Cs6TeSO8F2 (space group F-43m, cubic) by AM05 (remark: doubtful: it includes the strain energy of another functional's geometry) => formation energy referenced to the P-43m phases of Cs3TeO4F and Cs3SO4F 6.363 meV atom⁻¹